Crystal & Space group & System & Method & Remark & Result \\
\hline
noncentrosymmetric orthorhombic Pca2₁ polymorph of Hf$_{0.5}$Zr$_{0.5}$O$_2$ & - & (101) film, in-plane biaxial strain +1%, a single quasi-random Hf$_{16}$Zr$_{16}$O$_{64}$ configuration & PBEsol & not checked against measurements & direction-averaged clamped-strain static permittivity 25.3; out-of-plane static relative permittivity of the film, strain-clamped 23.2; mean electronic dielectric constant 5.33; ε$_a$ at fixed strain (static, long axis) 21.7; constant-strain static dielectric constant, b-axis component 28.6; static dielectric tensor component ε$_{33}$ at fixed strain, with 3 along the polar axis c 25.5 \\
Ga$_2$O$_3$ in the amorphous phase & - & Ga atom (with a share of the trapped electrons; neighbours O at 1.85, 1.93, 2.04 and 2.12 Å; nearest metal Ga at 2.48 Å; 2.69 Å from the defect) at interstitial H (charge -1; as a hydroxyl; nearest metals Ga at 2.4 Å, Ga at 2.7 Å, Ga at 3.6 Å, Ga at 3.7 Å and Ga at 3.7 Å) & r2SCAN ΔSCF & not checked against measurements; a learned potential made the glass; metals trap two of the electrons, and in HSE06 such forms are almost never as stable as charge +1; without the cell's charged background, about 0.2 eV higher per unit of positive charge & Ga 2p BE shift vs. mean Ga BE of the defect-free film -0.60 eV \\
clean 2×1-reconstructed Si(001) surface & - & band of the wag of SiH2 bonded to Si (mixed with the wag of H bonded to two Si; one mode per cell) at the reacting site after the step Si2H6(g) → Si2H5* + H* (at the two atoms of one dimer (bare Si and bare Ge)), 2.4 nm² surface cell & PBEsol & the product may have lower forms & harmonic vibrational wavenumber ν̃ 756 cm-1 \\
a Ge dangling bond (backed by two Ge and one O) near the interface of GeO2 on Ge(001) & - & 0.9 Å into the Ge from interface 1, total charge 0, reaction: Ge-H → bare Ge + H in a nearby bond & RPBE & one path at one site in one model; not checked against measurements & ΔE$_{rxn}$ 1.03 eV \\
charge-compensated Gd-doped tetragonal Hf$_{0.5}$Zr$_{0.5}$O$_2$ (P42/nmc) with Gd on 12.5% of cation sites and vacancies on 3.12% of O sites & - & fully relaxed, single Hf$_{14}$Zr$_{14}$Gd$_4$O$_{62}$ SQS & PBEsol & not checked against measurements; the tetragonal cell is distorted, and is tetragonal only on average; nearer to cubic than to tetragonal & smallest of the three pseudocubic lattice parameters 5.115 Å; intermediate pseudocubic lattice parameter 5.126 Å; max(a$_{pc}$, b$_{pc}$, c$_{pc}$) 5.130 Å \\
α-cristobalite SiO2(101) with 4.9 single silanols per nm² & - & N atom (in C6H19N3OTa; bonded to 2 C and Ta; N-C 1.46 Å, N-Ta 1.98 Å; one of 2 alike) of the adsorbed product of the step O-Ta(NMe2)4* + H2O → O-Ta(NMe2)3(OH)* + HNMe2 (earlier: Ta(NMe2)5 binds at O-H and loses NMe2 as HNMe2), coverage 0.61 per nm² & HSE06 ΔSCF on r2SCAN+rVV10 geometries & its lab check passed, but had no case like this; the product may have lower forms & N 1s binding energy (referenced to the vacuum level of the adsorbate-free surface, calibrated to one measured line) 404.09 eV \\
Al$_2$Lu & Fd-3m & interstitial Al, most stable open-site configuration found, dumbbells excluded & r2SCAN + dilute-defect thermodynamics & not checked against measurements & effective defect formation energy E$_f$,eff from the local Arrhenius slope of concentration at 300 °C, stoichiometric compound 4.12 eV; effective defect formation energy E$_f$,eff from the local Arrhenius slope of concentration at 300 °C, off-stoichiometric with 0.2 at.% excess Al 3.55 eV; effective defect formation energy E$_f$,eff from the local Arrhenius slope of concentration at 300 °C, off-stoichiometric with 0.2 at.% excess Lu 4.69 eV \\
amorphous Al2O3 with 7.2 OH per nm² & - & reaction C10H23OSi* + H* → C10H24OSi at a full inhibitor layer of (dimethylamino)dimethyl(octyl)silane (bound by SiMe2(nOct)(NMe2) + H* → SiC10H23* + C2H7N; 2.7 per nm²), 1.11 nm² cell & transition-state theory on r2SCAN+rVV10 & this method missed its lab check on layers' densities and losses; one patch of a glass that a learned potential made; the slab has a lower form & −k$_B$ d ln k$_{des}$/d(1/T) of the gaseous product at 250 °C 1.57 eV; log10(A$_{des}$ / s⁻¹) for the gaseous product at 250 °C 20.8; decadic logarithm of the rate constant for release of the gaseous product from the surface in s⁻¹ at 250 °C 5.7 \\
a-InGaZnO$_4$ (6.9 OH/nm²) & - & C atom (bonded to 3 H and N; one of 8 alike) of intact adsorbed Ti(NMe2)4, θ = 0.86 nm⁻² & r2SCAN+rVV10 & one small patch, and a learned potential made the glass; the surface is metastable, as it has a lower form & min. C-H bond distance 1.09 Å; d$_{max}$(C–H) 1.10 Å; carbon–nitrogen bond length 1.45 Å; vertical distance above the highest heavy atom of the adsorbate-free surface 3.7 Å \\
about 5 Å of melt-quenched TiN sandwiched between fcc Ir(111) contacts & - & lowest in energy of 3 small cells sampled, bottom-to-top listing, close-packed rows in parallel, both electrodes aligned & PBEsol & the same calculation in r2SCAN missed its lab check; a learned potential made the glass; the film has reacted with the leads & rigid-separation work at the weakest cleavage plane 4.59 J/m^2; relaxed W$_{sep}$, weakest rigid-cut plane 4.32 J/m^2; rigid-cut work of separation, lower Ir/TiN 4.69 J/m^2; unrelaxed work of separation of the TiN/upper Ir interface 4.74 J/m^2 \\
Y–I pair (neutral atoms, isolated) & - & lowest electronic state found, classical scattering, repulsive part of the potential, vs. center-of-mass energy & scalar-relativistic MP2 & not checked against measurements; less sure, as one determinant describes the pair poorly & MTCS at 100 eV 5.89 Å²; MTCS at 300 eV 3.57 Å²; MTCS at 1000 eV 1.90 Å²; MTCS at 3000 eV 1.01 Å² \\
gas-phase reaction Zr(NiPr2)4 → Zr(NiPr2)3 + NiPr2 & - & - & ωB97M(2)//PBE0-D3(BJ) & not checked against measurements; the functionals disagree widely & enthalpy of bond dissociation at 298 K 342.8 kJ/mol \\
H2 adsorbed on Si-terminated Mo5Si3(110) & - & - & r2SCAN+rVV10//rev-vdW-DF2 & the same calculation in rev-vdW-DF2 missed its lab check & ΔE$_{ads}$ (negative for stable adsorption) -0.05 eV \\
gas-phase dissociative ionization e⁻ + Ti(vinyl)(OMe)3 → Ti(OMe)3 + C2H3⁺ + 2 e⁻ & - & - & PBE0-D3(BJ)//ωB97X-D3(BJ) & not checked against measurements & thermochemical threshold at 0 K 11.38 eV \\
polar o-ZrO$_2$ with 6.25% of the cations replaced by Co and 3.12% of the O sites left vacant as compensation & - & at zero stress, one Zr$_{30}$Co$_2$O$_{62}$ SQS realization, spatially uniform switching, roles of polar and spacer layers exchanged & r2SCAN+rVV10 & - & mean anion displacement between the two polarization states, relative to the cations 0.502 Å; mean effective charge of an anion over its switching displacement -1.98 e \\
gas-phase reaction B(OtBu)3 + NH3 → B(NH2)(OtBu)2 + tBuOH & - & - & transition-state theory on ωB97M-V//PBE0-D3(BJ) & not checked against measurements; the barrier from the reactants' complex may be much higher & log10 k$_{eff}$ (s⁻¹) per molecule at 100 Pa co-reactant pressure and 200 °C -10.6; log10 k$_{eff}$ (s⁻¹) per molecule at 100 Pa co-reactant pressure and 300 °C -8.4; log10 k$_{eff}$ (s⁻¹) per molecule at 100 Pa co-reactant pressure and 400 °C -6.8 \\
bare Cu(111) surface & - & ordered monolayer of the alkyne C14H26 (R-C≡CH → RCC* + ½ H2, R = dodecyl) & BEEF-vdW on rev-vdW-DF2 geometries & this kind of calculation missed its lab check & most favourable monolayer density in terms of energy per molecule (of 3.64, 4.55 and 5.21) 4.55 molecules/nm² \\
aqueous conversion of [TaO(H3SiO4)(OH)3(H2O)]⁻ (distorted octahedral, singlet, ligand bound by 1 O, protonated at O ×3) to [TaO(H3SiO4)(OH)3]⁻ (square pyramidal, singlet, ligand bound by 1 O, protonated at O ×3) & - & balanced by liquid water; ligand, in any protonation state: silicate & ωB97M-V/SMD//B3LYP-D4 with no outer waters & not checked against measurements & standard Gibbs free energy change at 25 °C 4.2 kJ/mol \\
initially bare MgO(100), after adsorbing 11.4 HBr per nm² & - & reaction HBr(g) → HBr(surface, split or whole), 1.41 nm² cell & RPA@PBEsol//r2SCAN+rVV10 & not checked against measurements; a rebuilt layer, which a real surface needn't reach & integral reaction energy at this coverage, averaged from zero coverage -0.93 eV \\
amorphous 3:1:1 indium-gallium-zinc oxide & - & In atom (bonded to 5 O; 3.81 Å from the defect) at an O vacancy holding one H (charge +1; as H on metal; the missing O was bonded to 3 In and 1 Ga; nearest metals Ga at 2.0 Å, In at 2.3 Å, In at 2.4 Å, In at 2.5 Å and In at 2.9 Å) & LAK on r2SCAN geometries & such values missed their lab check, which had only other elements; a learned potential made the glass & ¹¹⁵In nuclear quadrupole coupling constant (C_Q) 166 MHz \\
reaction CO* → C* + O* on Si-terminated C49-TiSi2(021) (axes a < c < b) & - & - & r2SCAN+rVV10//rev-vdW-DF2 & not checked against measurements & surface reaction energy ΔE, each adsorbate in its own cell -1.84 eV \\
Cp adsorbed on Ir(111) & - & - & rev-vdW-DF2 & - & total net Bader charge summed over the adsorbate atoms -0.08 e; work-function difference between the surface with and without the adsorbate, one adsorbate per 1.03 nm² -1.07 eV; highest harmonic vibrational frequency of the adsorbate 3101 cm-1 \\
ZrO$_2$ & Pca2$_1$ & W atom occupying a Zr lattice site & r2SCAN with HSE06 band edges & the carriers may be the host's own; a charge may not be stable; a further charge may be stable & lowest thermodynamically stable charge state -4 e \\
gaseous GeCl(OH) & - & name: chloro(hydroxo)germanium & ωB97X-D3(BJ) & - & harmonic wave number ν̃ of vibration 1 of 6 in order of increasing energy 219 cm-1; harmonic wave number ν̃ of vibration 2 of 6 in order of increasing energy 387 cm-1; harmonic wave number ν̃ of vibration 3 of 6 in order of increasing energy 511 cm-1; harmonic wave number ν̃ of vibration 4 of 6 in order of increasing energy 720 cm-1; harmonic wave number ν̃ of vibration 5 of 6 in order of increasing energy 838 cm-1; harmonic wave number ν̃ of vibration 6 of 6 in order of increasing energy 3859 cm-1 \\